Crystal  Symmetry  Method  Calculated band gap [eV]
CaGeIr2Ti  I-4m2  DFT-HSE06  0.00
Cu3SeCl2  Cc  DFT-HSE06  0.00
KNiS4U2  Cmcm  DFT-HSE06  0.35
Sr8PdCu2  C2/m  r2SCAN+rVV10  0.00
BiMg2O6Sc  R3  GW (G0W0 from r2SCAN)  4.03
CaBiO3  C2/m  DFT-HSE06  1.33
AuHf2Nb2  I4/mmm  DFT-r2SCAN  0.00
B2O5Th  C2/c  DFT-r2SCAN  5.50
O6SnSrTe  P-31c  DFT-HSE06  4.62
BaFe2GdO5  Pmma  DFT-HSE06  1.92
AlPtTh  P-62m  DFT-r2SCAN  0.00
C6H16N6O6  P2_1/c  DFT-HSE06  4.22
SnZn3Zr2  Fmmm  DFT-r2SCAN  0.00
La3AuO6  P2/m  DFT-HSE06  3.38
Sc4NiGe3  Pmm2  DFT-HSE06  0.00
K3S6TiU2  C2/m  DFT-HSE06  0.55